Within r2SCAN+D3(BJ)-ATM, a (101) slab of Sc2BiO2 (I4/mmm) (7.0 Å film) is found to have a calculated bandgap energy of 0.00 eV.